Relaxed structures from a DFT study of interstitial H in amorphous In-Al-Zn oxide (In:Al:Zn = 3:1:2)

They can include metastable forms and reference structures, such as a clean host or a free molecule. Learned potentials proposed many of the starting structures, and made any amorphous part.

A periodic cell (Al11HIn33O88Zn22, charge +1), relaxed in r2SCAN:
155
Lattice="12.5392 0 0 0 12.5392 0 0 0 12.5392" pbc="T T T"
O 0.605 3.595 0.152
Zn 9.809 0.464 0.283
O 4.174 3.949 0.367
O 9.927 4.401 0.525
Zn 4.218 0.293 0.709
O 5.991 1.055 0.754
Zn 12.48 11.596 0.834
O 11.694 0.919 0.896
O 8.073 10.132 0.902
O 12.396 6.101 0.984
O 2.752 1.423 1.139
In 10.33 6.732 1.128
Zn 0.686 7.913 1.088
Zn 6.975 11.889 1.14
O 8.33 7.295 1.302
Zn 6.437 2.827 1.503
O 6.261 5.03 1.512
O 4.505 8.281 1.625
In 6.507 8.975 1.612
O 8.695 0.138 1.798
O 11.29 8.586 1.781
In 9.925 10.299 1.814
O 1.575 10.584 1.803
In 0.394 4.385 2.137
Al 9.726 3.855 2.155
In 4.288 4.68 2.341
Zn 2.826 8.985 2.303
O 5.887 10.87 2.431
O 8.324 2.843 2.471
O 11.274 3.225 2.678
In 7.517 6.029 2.832
O 11.547 11.528 2.75
O 2.294 3.956 2.867
O 9.657 5.494 2.893
In 11.654 1.237 3.019
O 1.378 7.783 2.999
Al 8.434 1.208 3.143
In 2.939 1.863 3.18
O 5.052 2.879 3.2
Zn 0.974 11.367 3.423
O 6.924 7.986 3.516
O 4.021 6.174 3.703
Zn 12.239 8.61 3.656
Al 4.753 11.059 3.699
O 3.73 12.484 3.695
O 0.98 0.761 3.842
O 9.127 10.505 3.776
O 3.842 9.546 4.027
O 0.09 5.323 4.105
Zn 5.016 7.753 4.136
O 9.873 0.965 4.163
O 7.094 1.014 4.26
Zn 10.855 6.077 4.269
In 2.049 6.102 4.355
O 7.303 4.875 4.518
Zn 10.511 11.545 4.534
O 10.684 7.961 4.653
In 8.633 8.745 4.716
In 6.45 3.015 4.86
O 0.526 10.036 4.879
Zn 7.432 11.821 5.142
O 2.855 2.015 5.398
O 5.402 11.332 5.371
O 11.796 2.339 5.633
In 2.418 9.503 5.579
In 4.083 0.363 5.796
O 2.384 7.493 5.824
Zn 8.646 4.922 5.896
In 0.738 0.877 6.008
O 1.975 4.594 6.031
O 8.47 7.106 6.043
O 7.554 10.006 5.982
In 12.431 4.259 6.056
O 10.579 5.353 6.132
O 5.531 7.728 6.095
O 11.509 12.133 6.067
O 4.972 3.965 6.185
In 9.914 1.456 6.302
Al 3.268 3.466 6.34
O 2.365 11.678 6.344
O 8.244 2.987 6.361
O 8.511 12.426 6.737
In 10.486 7.412 6.916
In 5.701 9.826 6.903
In 11.997 10.239 6.879
Zn 3.789 7.208 7.02
Al 6.991 7.249 6.966
O 10.05 9.528 6.987
O 5.304 1.152 7.252
O 12.42 8.156 7.278
O 3.717 9.379 7.317
H 2.472 11.597 7.318
Al 5.425 4.737 7.747
O 6.948 5.636 7.656
Zn 6.933 0.325 7.845
In 8.507 10.493 7.926
O 1.117 1.058 8.025
O 3.322 2.86 8.016
O 12.308 3.908 8.155
O 4.112 5.799 8.22
O 7.066 8.472 8.237
Zn 7.798 2.954 8.279
O 10.27 1.835 8.37
O 6.383 11.093 8.493
Al 4.778 2.086 8.678
O 5.916 3.439 8.828
O 9.802 6.95 8.837
O 0.237 10.599 8.8
Al 10.804 3.423 8.93
In 1.452 2.899 8.991
Al 3.357 9.559 9.034
Zn 8.248 5.848 9.135
O 9.148 4.087 9.216
O 3.072 11.282 9.248
O 7.839 1.253 9.279
O 2.46 8.116 9.334
In 0.423 8.187 9.268
O 9.4 11.453 9.619
Al 9.625 0.765 9.721
In 1.273 12.288 9.682
In 2.808 6.023 9.9
O 4.947 1.118 10.143
Zn 6.586 8.69 10.081
O 4.715 9.353 10.136
O 0.705 6.295 10.154
O 11.391 0.479 10.318
O 2.419 4.065 10.406
Al 10.051 7.776 10.355
O 11.412 8.836 10.439
In 5.016 11.508 10.372
In 11.339 10.892 10.517
O 11.259 3.533 10.65
O 8.602 8.705 10.743
O 1.498 1.588 10.764
O 7.557 5.672 10.959
In 6.854 1.299 11.236
O 4.365 6.356 11.216
O 9.189 1.573 11.371
In 8.927 3.861 11.383
In 12.175 5.247 11.541
Zn 8.444 10.527 11.508
O 6.886 11.725 11.456
O 10.394 6.534 11.551
O 0.693 11.306 11.565
In 12.145 1.905 11.686
In 5.736 4.954 11.896
O 6.987 3.24 11.986
Zn 7.846 7.266 12.004
O 6.266 8.394 12.04
In 4.173 8.235 12.073
In 2.578 2.903 12.168
O 3.978 11.271 12.212
Zn 2.244 10.522 12.434
O 10.38 11.116 12.421
O 2.127 8.542 12.492

A periodic cell (Al11HIn33O88Zn22, charge +1), relaxed in HSE06:
155
Lattice="12.5392 0 0 0 12.5392 0 0 0 12.5392" pbc="T T T"
O 2.167 8.547 0.025
O 0.606 3.604 0.144
Zn 9.818 0.453 0.277
O 4.148 3.989 0.364
O 9.912 4.406 0.506
Zn 4.219 0.317 0.705
O 6.002 1.055 0.747
Zn 12.5 11.607 0.823
O 11.703 0.922 0.877
O 8.08 10.134 0.919
O 12.389 6.083 0.987
O 2.767 1.458 1.14
In 10.333 6.732 1.122
Zn 0.681 7.89 1.108
Zn 6.985 11.897 1.166
O 8.342 7.276 1.295
Zn 6.448 2.824 1.504
O 6.252 5.026 1.518
O 4.531 8.29 1.645
In 6.518 8.985 1.62
O 8.703 0.155 1.802
O 11.287 8.573 1.785
In 9.943 10.282 1.804
O 1.565 10.617 1.801
Al 9.742 3.858 2.136
In 0.401 4.38 2.137
In 4.277 4.665 2.344
Zn 2.818 8.989 2.29
O 5.892 10.87 2.449
O 8.343 2.849 2.456
O 11.287 3.214 2.65
O 11.543 11.54 2.737
In 7.532 6.017 2.813
O 2.288 3.932 2.853
O 9.675 5.49 2.879
In 11.653 1.228 2.992
O 1.371 7.785 3.01
Al 8.453 1.225 3.144
In 2.932 1.86 3.185
O 5.057 2.886 3.198
Zn 0.952 11.364 3.437
O 6.94 7.967 3.5
O 3.989 6.167 3.682
Zn 12.233 8.605 3.678
Al 4.748 11.06 3.705
O 3.74 12.494 3.7
O 9.17 10.455 3.757
O 0.956 0.767 3.859
O 3.825 9.557 4.023
O 0.102 5.31 4.109
Zn 5.013 7.742 4.097
O 9.889 0.977 4.162
O 7.111 1.047 4.256
Zn 10.861 6.066 4.276
In 2.039 6.111 4.369
O 7.324 4.867 4.495
Zn 10.503 11.554 4.521
O 10.677 7.946 4.668
In 8.626 8.739 4.717
In 6.45 3.032 4.847
O 0.537 10.028 4.901
Zn 7.391 11.854 5.16
O 2.862 2.011 5.389
O 5.391 11.327 5.38
In 2.431 9.499 5.585
O 11.782 2.347 5.679
In 4.063 0.354 5.799
O 2.381 7.497 5.83
Zn 8.648 4.922 5.899
In 0.702 0.872 6.019
O 1.968 4.582 6.03
O 8.464 7.109 6.047
O 7.562 10.019 5.972
In 12.429 4.259 6.075
O 10.589 5.359 6.141
O 5.532 7.72 6.064
O 11.506 12.117 6.066
O 4.969 3.959 6.174
In 9.899 1.474 6.305
Al 3.266 3.457 6.331
O 2.371 11.665 6.348
O 8.25 2.992 6.362
O 8.496 12.45 6.731
In 10.473 7.418 6.923
In 5.721 9.807 6.904
In 11.993 10.236 6.891
Zn 3.807 7.21 7.011
Al 6.976 7.23 6.954
O 10.05 9.532 7.001
O 5.289 1.131 7.246
O 12.398 8.158 7.301
O 3.739 9.371 7.322
H 2.477 11.585 7.317
O 6.943 5.619 7.646
Al 5.415 4.725 7.74
Zn 6.913 0.317 7.876
In 8.528 10.54 7.898
O 1.133 1.057 8.02
O 3.325 2.858 8.008
O 12.314 3.897 8.172
O 4.111 5.794 8.216
O 7.013 8.437 8.226
Zn 7.806 2.959 8.283
O 10.261 1.84 8.374
O 6.415 11.065 8.486
Al 4.779 2.076 8.662
O 5.912 3.428 8.809
O 9.789 6.952 8.839
O 0.228 10.631 8.792
Al 10.807 3.416 8.947
In 1.463 2.893 8.988
Al 3.364 9.552 9.037
Zn 8.238 5.845 9.143
O 9.152 4.085 9.239
O 3.075 11.273 9.248
O 7.835 1.26 9.283
O 2.452 8.121 9.34
In 0.423 8.166 9.271
O 9.409 11.466 9.601
Al 9.617 0.774 9.729
In 1.289 12.287 9.673
In 2.82 6.017 9.903
O 4.963 1.1 10.119
Zn 6.575 8.698 10.072
O 0.727 6.301 10.189
O 4.705 9.359 10.159
O 11.372 0.493 10.338
Al 10.048 7.788 10.347
O 2.434 4.058 10.392
O 11.405 8.854 10.398
In 5.006 11.502 10.389
In 11.34 10.907 10.502
O 11.267 3.535 10.659
O 8.594 8.705 10.736
O 1.497 1.592 10.756
O 7.545 5.668 10.971
In 6.851 1.29 11.233
O 4.367 6.357 11.22
O 9.167 1.574 11.378
In 8.902 3.846 11.387
O 6.881 11.723 11.446
In 12.166 5.25 11.541
Zn 8.441 10.523 11.519
O 0.694 11.306 11.542
O 10.416 6.565 11.553
In 12.156 1.913 11.677
In 5.733 4.957 11.913
O 6.965 3.236 11.968
Zn 7.846 7.273 12
In 4.19 8.215 12.1
O 6.268 8.402 12.051
In 2.568 2.927 12.169
O 3.964 11.301 12.208
Zn 2.242 10.525 12.434
O 10.375 11.102 12.411

A periodic cell (Al11HIn33O88Zn22, charge +1), relaxed in r2SCAN:
155
Lattice="12.5392 0 0 0 12.5392 0 0 0 12.5392" pbc="T T T"
O 0.655 3.596 0.153
Zn 9.826 0.461 0.284
O 4.16 4.06 0.39
O 10.06 4.362 0.414
O 5.969 0.982 0.826
O 11.714 0.882 0.854
O 8.04 10.157 0.931
Zn 12.486 11.519 0.901
Zn 4.172 0.135 0.993
O 2.771 1.484 1.146
O 12.392 6.095 1.065
Zn 0.806 7.824 1.081
In 10.374 6.878 1.199
O 8.353 7.351 1.335
Zn 6.977 11.88 1.263
Zn 6.448 2.786 1.528
O 6.305 5.123 1.502
O 4.519 8.315 1.634
In 6.538 8.956 1.682
O 8.739 0.116 1.818
O 11.319 8.685 1.785
In 9.887 10.368 1.849
O 1.578 10.534 1.781
Al 9.805 3.858 2.065
In 0.463 4.362 2.16
In 4.354 4.806 2.337
O 8.403 2.84 2.367
Zn 2.861 8.96 2.388
O 11.325 3.21 2.644
O 6.061 10.822 2.662
O 11.534 11.561 2.7
O 9.712 5.488 2.816
O 2.376 4.066 2.9
In 7.577 6.035 2.854
In 11.694 1.208 2.97
O 1.405 7.756 2.985
Al 8.494 1.24 3.125
O 5.133 2.958 3.144
Zn 1.757 11.802 3.145
O 3.693 12.361 3.12
In 3.098 1.99 3.169
O 6.945 7.955 3.578
Zn 12.226 8.667 3.597
Al 4.752 11.095 3.738
O 1.057 0.936 3.779
O 4.065 6.225 3.769
O 9.16 10.497 3.826
O 0.117 5.282 4.133
O 3.859 9.567 4.078
O 9.912 0.986 4.156
O 7.132 1.056 4.217
Zn 5.056 7.786 4.235
Zn 10.885 6.034 4.253
In 2.071 6.104 4.377
O 7.365 4.814 4.484
Zn 10.605 11.54 4.469
O 10.664 7.897 4.644
In 8.648 8.766 4.795
In 6.445 2.996 4.886
O 0.375 9.906 4.922
Zn 7.365 11.864 5.115
O 3.187 2.003 5.294
O 5.251 11.516 5.408
In 2.329 9.582 5.568
O 11.818 2.25 5.676
O 2.338 7.543 5.824
Zn 8.658 4.869 5.885
O 7.425 10.051 5.933
O 2.202 11.713 5.881
In 0.678 0.693 5.971
In 12.464 4.171 6.025
O 2.016 4.531 6.007
O 10.579 5.274 6.117
O 8.424 7.063 6.067
O 11.407 12.076 6.124
O 5.046 4.005 6.217
O 5.498 7.76 6.2
In 3.865 0.287 6.269
In 9.886 1.405 6.297
Al 3.356 3.449 6.298
O 8.216 2.962 6.392
In 11.864 10.047 6.722
O 8.441 12.412 6.746
In 10.424 7.297 6.916
O 9.909 9.417 6.899
In 5.608 9.882 6.886
Al 6.981 7.28 7.035
Zn 3.703 7.232 7.052
O 3.634 9.451 7.333
O 5.288 1.154 7.419
O 12.34 8.071 7.356
Al 5.429 4.766 7.796
O 6.93 5.69 7.768
Zn 6.915 0.296 7.914
In 8.44 10.465 7.915
O 1.198 1.038 7.988
O 3.333 2.816 7.96
O 12.316 3.89 8.14
O 4.082 5.801 8.216
H 11.967 11.94 8.249
Zn 7.76 2.944 8.298
O 7.146 8.535 8.265
O 10.254 1.795 8.365
O 6.284 11.081 8.516
O 12.385 11.116 8.563
Al 4.752 2.135 8.802
Al 10.808 3.382 8.915
O 5.896 3.482 8.911
O 9.863 6.89 8.895
In 1.481 2.919 8.956
Al 3.305 9.488 9.062
O 9.148 4.048 9.224
Zn 8.28 5.823 9.19
O 7.794 1.269 9.327
In 0.376 7.771 9.284
O 2.402 8.017 9.275
O 2.984 11.167 9.445
O 9.369 11.456 9.577
Al 9.573 0.761 9.735
In 1.336 12.344 9.721
In 2.897 5.948 9.975
Zn 6.588 8.714 10.095
O 4.687 9.291 10.138
O 4.864 1.121 10.243
O 11.464 8.897 10.199
O 11.34 0.496 10.347
O 2.699 3.933 10.332
O 0.768 6.041 10.283
Al 10.085 7.838 10.351
In 4.952 11.476 10.454
O 11.274 3.487 10.622
In 11.283 10.919 10.561
O 1.492 1.624 10.745
O 8.635 8.727 10.756
O 7.632 5.643 11.028
O 4.464 6.401 11.207
In 6.79 1.252 11.304
O 9.135 1.547 11.398
In 8.892 3.768 11.387
O 6.844 11.691 11.434
Zn 8.394 10.522 11.545
O 0.661 11.282 11.537
O 10.488 6.702 11.627
In 12.168 1.907 11.692
In 12.029 5.174 11.677
In 5.774 4.965 11.924
O 6.952 3.204 12.045
Zn 7.881 7.28 12.025
In 4.214 8.268 12.096
O 6.31 8.422 12.056
In 2.647 2.898 12.162
O 3.981 11.188 12.322
O 2.127 8.483 12.393
Zn 2.217 10.458 12.385
O 10.308 11.09 12.405

A periodic cell (Al11HIn33O88Zn22, charge +1), relaxed in HSE06:
155
Lattice="12.5392 0 0 0 12.5392 0 0 0 12.5392" pbc="T T T"
O 0.65 3.595 0.15
Zn 9.831 0.452 0.284
O 4.139 4.09 0.382
O 10.036 4.365 0.407
O 11.722 0.888 0.838
O 5.986 0.973 0.818
Zn 12.519 11.544 0.908
Zn 4.175 0.158 0.993
O 8.045 10.16 0.958
O 2.789 1.519 1.145
O 12.387 6.073 1.056
Zn 0.773 7.823 1.1
In 10.375 6.854 1.18
O 8.368 7.334 1.325
Zn 6.996 11.89 1.31
Zn 6.455 2.776 1.525
O 6.29 5.135 1.504
O 4.538 8.321 1.635
In 6.541 8.961 1.684
O 8.745 0.141 1.831
O 11.323 8.653 1.784
In 9.914 10.337 1.834
O 1.581 10.579 1.796
Al 9.812 3.861 2.057
In 0.461 4.359 2.157
In 4.345 4.801 2.332
O 8.41 2.852 2.37
Zn 2.855 8.954 2.363
O 11.331 3.201 2.623
O 6.045 10.817 2.661
O 11.522 11.57 2.683
O 9.724 5.486 2.809
In 7.587 6.03 2.834
In 11.692 1.201 2.949
O 2.368 4.058 2.88
O 1.399 7.755 2.994
Al 8.509 1.26 3.136
O 5.133 2.97 3.135
O 3.701 12.381 3.133
In 3.094 2.005 3.163
Zn 1.776 11.804 3.208
O 6.955 7.941 3.562
Zn 12.222 8.651 3.625
Al 4.738 11.091 3.732
O 1.032 0.947 3.792
O 4.04 6.22 3.75
O 9.209 10.435 3.799
O 0.126 5.267 4.137
O 3.837 9.573 4.068
O 9.926 0.998 4.162
O 7.142 1.09 4.22
Zn 5.059 7.771 4.215
Zn 10.891 6.022 4.26
In 2.062 6.109 4.383
O 7.383 4.819 4.467
Zn 10.591 11.547 4.454
O 10.661 7.88 4.665
In 8.645 8.759 4.799
In 6.449 3.023 4.867
O 0.379 9.883 4.961
Zn 7.323 11.901 5.144
O 3.207 2.016 5.276
O 5.245 11.506 5.401
In 2.336 9.574 5.572
O 11.812 2.25 5.723
O 2.345 7.541 5.825
O 2.204 11.723 5.824
Zn 8.665 4.87 5.885
O 7.431 10.062 5.918
In 0.653 0.679 5.978
In 12.464 4.165 6.039
O 2.01 4.52 6.001
O 10.593 5.279 6.127
O 8.424 7.064 6.073
O 11.401 12.062 6.12
In 3.861 0.292 6.22
O 5.047 4.005 6.207
O 5.505 7.761 6.188
In 9.879 1.411 6.305
Al 3.357 3.45 6.294
O 8.225 2.969 6.39
In 11.852 10.044 6.735
O 8.428 12.43 6.747
In 10.42 7.3 6.923
O 9.905 9.417 6.905
In 5.625 9.871 6.883
Zn 3.719 7.232 7.045
Al 6.98 7.276 7.035
O 3.65 9.455 7.333
O 5.263 1.12 7.411
O 12.32 8.078 7.387
Al 5.426 4.758 7.79
O 6.923 5.689 7.771
Zn 6.898 0.288 7.944
In 8.445 10.48 7.896
O 1.215 1.016 7.981
O 3.336 2.82 7.955
O 12.324 3.869 8.153
O 4.08 5.794 8.212
Zn 7.775 2.946 8.299
O 7.133 8.532 8.255
H 11.964 11.94 8.256
O 10.245 1.798 8.37
O 6.305 11.056 8.502
O 12.385 11.121 8.566
Al 4.755 2.121 8.78
In 1.487 2.895 8.949
Al 10.813 3.373 8.931
O 5.895 3.466 8.883
O 9.848 6.9 8.895
Al 3.317 9.49 9.063
O 9.156 4.043 9.25
Zn 8.276 5.818 9.201
O 7.792 1.273 9.329
In 0.383 7.793 9.298
O 2.403 8.03 9.286
O 2.988 11.164 9.444
O 9.381 11.461 9.549
Al 9.566 0.761 9.738
In 1.345 12.333 9.721
In 2.897 5.941 9.965
Zn 6.584 8.735 10.087
O 4.882 1.111 10.222
O 11.462 8.906 10.203
O 4.682 9.301 10.156
O 2.658 3.937 10.33
O 0.78 6.074 10.296
Al 10.086 7.841 10.348
O 11.324 0.499 10.359
In 4.939 11.479 10.469
O 11.29 3.489 10.63
In 11.274 10.928 10.562
O 1.489 1.615 10.737
O 8.634 8.722 10.759
O 7.618 5.635 11.038
O 4.453 6.39 11.205
In 6.791 1.242 11.301
O 9.121 1.546 11.402
In 8.872 3.758 11.396
O 6.84 11.687 11.403
O 0.656 11.278 11.523
O 10.509 6.703 11.616
Zn 8.381 10.512 11.568
In 12.175 1.906 11.68
In 12.046 5.176 11.662
In 5.77 4.968 11.938
O 6.933 3.198 12.033
Zn 7.878 7.283 12.021
In 4.224 8.243 12.105
O 6.309 8.426 12.059
In 2.633 2.922 12.164
O 3.963 11.226 12.314
Zn 2.217 10.464 12.398
O 10.285 11.079 12.393
O 2.159 8.493 12.471

A periodic cell (Al11HIn33O88Zn22, charge -1), relaxed in r2SCAN:
155
Lattice="12.5392 0 0 0 12.5392 0 0 0 12.5392" pbc="T T T"
O 0.628 3.622 0.126
Zn 9.798 0.494 0.281
O 4.139 4.108 0.364
O 9.99 4.447 0.408
O 11.663 0.97 0.835
O 5.972 1.005 0.852
Zn 4.123 0.237 1.004
O 12.353 6.106 1.049
O 7.958 10.208 0.979
Zn 0.089 11.694 0.992
In 10.291 6.843 1.118
Zn 0.708 7.885 1.069
O 2.737 1.594 1.198
O 8.26 7.36 1.271
Zn 6.934 11.925 1.413
Zn 6.425 2.822 1.539
O 6.274 5.106 1.514
O 4.45 8.455 1.533
O 11.278 8.651 1.716
In 6.461 9.011 1.706
O 8.722 0.15 1.818
In 9.889 10.39 1.79
O 1.636 10.624 1.878
Al 9.741 3.886 2.04
In 0.424 4.377 2.143
O 8.342 2.866 2.337
In 4.314 4.792 2.334
Zn 2.821 8.997 2.422
O 11.271 3.26 2.609
O 11.527 11.62 2.602
O 9.628 5.508 2.79
O 6.049 10.852 2.821
O 2.334 4.107 2.929
In 7.517 6.075 2.859
In 11.613 1.243 2.988
O 1.358 7.773 2.97
Al 8.47 1.276 3.122
O 3.723 12.421 3.062
O 5.067 2.966 3.17
In 3.043 1.983 3.278
Zn 1.824 11.8 3.378
O 6.866 7.979 3.57
Zn 12.127 8.526 3.602
O 1.003 1.013 3.721
O 4.033 6.295 3.681
O 9.359 10.429 3.798
Al 4.684 11.171 3.85
O 9.872 1.151 4.132
O 0.078 5.295 4.137
O 3.786 9.611 4.106
O 7.079 1.064 4.171
Zn 10.792 5.93 4.261
Zn 4.975 7.837 4.302
In 2.061 6.075 4.355
Zn 11.02 11.162 4.443
O 7.316 4.835 4.484
O 10.583 7.793 4.598
In 8.629 8.809 4.779
In 6.433 2.984 4.877
O 0.091 9.888 4.907
Zn 7.218 11.941 5.167
O 3.064 1.87 5.442
In 2.111 9.557 5.533
O 5.106 11.605 5.538
O 2.109 11.706 5.549
O 11.828 2.312 5.707
O 2.324 7.538 5.767
In 0.649 0.74 5.927
Zn 8.575 4.895 5.931
O 7.357 10.093 5.878
In 12.458 4.224 6.047
O 2.025 4.506 5.994
O 8.374 7.127 6.047
O 11.359 12.178 6.044
In 9.902 1.345 6.246
O 5.018 3.938 6.176
O 10.52 5.251 6.152
O 5.411 7.79 6.237
Al 3.331 3.378 6.319
O 8.172 2.954 6.364
O 8.37 12.444 6.744
In 3.583 0.12 6.758
O 9.906 9.463 6.824
In 10.423 7.334 6.878
In 5.54 9.909 6.87
Al 6.925 7.301 7.01
In 11.872 10.205 7.013
Zn 3.555 7.292 7.174
O 3.514 9.609 7.221
O 12.326 7.973 7.37
O 5.225 1.14 7.504
Al 5.449 4.74 7.716
O 6.949 5.667 7.66
Zn 6.868 0.308 7.932
O 1.423 0.903 7.921
In 8.443 10.493 7.86
O 3.357 2.873 8.024
O 4.109 5.737 8.146
O 12.345 3.865 8.16
O 10.216 1.849 8.329
Zn 7.798 2.926 8.273
O 7.068 8.518 8.269
H 0.89 10.32 8.511
O 6.345 11.033 8.527
O 9.764 6.967 8.848
Al 4.788 2.191 8.851
In 1.489 2.865 8.939
Al 10.793 3.418 8.894
O 5.946 3.518 8.882
Al 3.13 9.661 8.948
O 3.374 11.629 8.921
O 2.614 7.871 8.982
O 9.14 4.102 9.2
Zn 8.226 5.873 9.159
O 7.793 1.27 9.331
In 0.513 7.936 9.281
O 1.379 10.096 9.367
O 9.422 11.483 9.493
Al 9.588 0.768 9.677
In 1.537 12.309 9.789
In 2.935 5.928 9.896
Zn 6.435 8.88 10.017
O 11.438 8.971 10.143
O 4.444 9.472 10.14
O 11.383 0.508 10.254
O 4.894 1.281 10.348
O 2.599 3.96 10.35
O 0.84 6.207 10.336
Al 10.075 7.887 10.302
In 4.96 11.608 10.392
O 11.261 3.541 10.608
In 11.3 10.971 10.593
O 1.493 1.623 10.729
O 8.633 8.77 10.763
O 7.594 5.698 11.005
O 4.462 6.425 11.185
In 6.833 1.286 11.338
In 8.896 3.83 11.348
O 9.187 1.59 11.358
O 6.822 11.73 11.39
In 12.143 1.926 11.647
In 12.092 5.24 11.621
O 10.512 6.724 11.551
Zn 8.322 10.528 11.566
O 0.646 11.424 11.643
In 5.774 4.993 11.925
Zn 7.78 7.393 11.949
O 6.227 8.571 11.942
O 6.975 3.243 12.045
In 4.128 8.301 12.01
In 2.627 2.928 12.168
O 3.792 11.476 12.156
O 10.166 11.127 12.334
O 2.037 8.546 12.358
Zn 2.2 10.489 12.474

A periodic cell (Al11HIn33O88Zn22, charge -1), relaxed in HSE06:
155
Lattice="12.5392 0 0 0 12.5392 0 0 0 12.5392" pbc="T T T"
O 0.622 3.617 0.118
Zn 2.176 10.361 0.092
Zn 9.799 0.477 0.257
O 4.171 4.062 0.367
O 9.956 4.438 0.393
O 5.919 0.899 0.793
O 11.643 0.976 0.844
Zn 4.059 0.239 0.914
O 12.36 6.066 1.036
O 7.93 10.212 0.978
O 2.716 1.614 1.142
In 10.338 6.831 1.131
Zn 0.704 7.842 1.094
Zn 0.043 11.671 1.063
O 8.352 7.402 1.317
Zn 6.369 2.695 1.509
O 6.162 5.448 1.455
O 4.411 8.704 1.453
Zn 6.946 11.916 1.485
O 11.301 8.64 1.735
In 6.451 9.009 1.718
O 8.699 0.194 1.809
In 9.88 10.346 1.777
Al 9.737 3.885 2.025
O 1.622 10.604 1.952
In 0.422 4.359 2.145
O 8.31 2.898 2.306
In 4.321 4.842 2.304
Zn 2.823 8.949 2.515
O 11.268 3.252 2.577
O 11.475 11.622 2.633
O 9.653 5.499 2.785
In 7.545 6.089 2.829
O 2.35 4.112 2.872
O 6.09 10.851 2.9
In 11.59 1.241 2.99
O 1.34 7.749 2.988
O 3.743 12.414 2.976
Al 8.463 1.321 3.109
O 5.125 3.025 3.078
In 3.067 2.011 3.205
Zn 1.854 11.829 3.401
O 3.977 6.352 3.626
O 6.856 7.971 3.557
Zn 12.126 8.528 3.643
O 0.994 1.045 3.705
O 9.354 10.367 3.77
Al 4.665 11.174 3.842
O 7.063 1.111 4.143
O 9.853 1.205 4.117
O 0.09 5.263 4.14
O 3.792 9.609 4.142
Zn 10.807 5.915 4.275
Zn 4.994 7.807 4.347
O 7.348 4.854 4.444
In 2.045 6.079 4.374
Zn 11.003 11.088 4.471
O 10.574 7.775 4.617
In 6.439 3.027 4.849
In 8.618 8.791 4.792
O 0.077 9.864 4.983
Zn 7.187 11.93 5.095
O 3.255 1.96 5.301
O 5.074 11.634 5.521
O 2.12 11.71 5.457
In 2.098 9.572 5.572
O 11.791 2.314 5.692
O 2.329 7.551 5.764
In 0.581 0.706 5.877
Zn 8.587 4.92 5.923
O 7.341 10.082 5.864
O 2.021 4.497 5.97
O 11.317 12.18 6.022
O 5.055 4.014 6.146
In 12.456 4.195 6.066
O 8.377 7.133 6.076
In 9.885 1.349 6.23
O 10.547 5.27 6.17
Al 3.376 3.418 6.274
O 5.428 7.809 6.266
O 8.171 2.985 6.352
In 3.523 0.238 6.678
O 8.358 12.445 6.669
O 9.916 9.484 6.832
In 5.51 9.946 6.828
In 10.445 7.363 6.894
Al 6.939 7.334 7.051
In 11.877 10.251 7.131
Zn 3.549 7.323 7.19
O 3.511 9.585 7.242
O 12.325 7.997 7.427
O 5.207 1.156 7.456
O 1.637 0.967 7.633
Al 5.451 4.764 7.722
O 6.945 5.705 7.707
Zn 6.868 0.35 7.828
In 8.431 10.51 7.825
O 3.417 2.954 7.993
O 4.105 5.755 8.147
O 12.362 3.753 8.166
O 10.183 1.815 8.333
Zn 7.819 2.943 8.266
O 7.085 8.553 8.295
O 6.347 11.075 8.431
H 0.962 10.499 8.733
Al 4.817 2.201 8.806
In 1.531 2.712 8.856
Al 10.808 3.355 8.925
O 5.965 3.529 8.865
O 9.776 6.986 8.863
O 3.425 11.589 8.937
O 2.61 7.872 9.014
Al 3.154 9.643 8.976
O 9.162 4.074 9.237
Zn 8.269 5.853 9.176
O 7.748 1.264 9.296
In 0.52 7.996 9.324
O 1.451 10.121 9.512
O 9.384 11.474 9.483
Al 9.517 0.757 9.691
In 2.875 5.878 9.847
Zn 6.486 8.743 10.072
O 11.437 8.998 10.199
O 4.491 9.439 10.165
In 5.099 11.555 10.229
O 4.894 1.253 10.287
O 2.502 3.918 10.303
O 0.813 6.226 10.327
Al 10.084 7.897 10.321
O 11.238 0.539 10.374
In 2.05 12.167 10.413
O 11.268 3.51 10.631
In 11.324 11.018 10.57
O 1.484 1.564 10.693
O 8.618 8.731 10.797
O 7.596 5.656 11.018
O 4.369 6.346 11.181
In 6.799 1.272 11.317
O 6.82 11.7 11.338
O 9.047 1.578 11.377
In 8.844 3.791 11.374
In 12.083 5.227 11.592
O 10.524 6.727 11.565
Zn 8.346 10.519 11.56
In 12.165 1.911 11.657
O 0.603 11.366 11.773
In 5.765 5.015 11.936
O 3.522 11.622 11.905
Zn 7.842 7.324 12.015
In 4.124 8.218 11.991
O 6.223 8.41 11.978
O 6.909 3.228 12.106
In 2.605 2.994 12.15
O 10.162 11.099 12.334
O 2.043 8.467 12.372
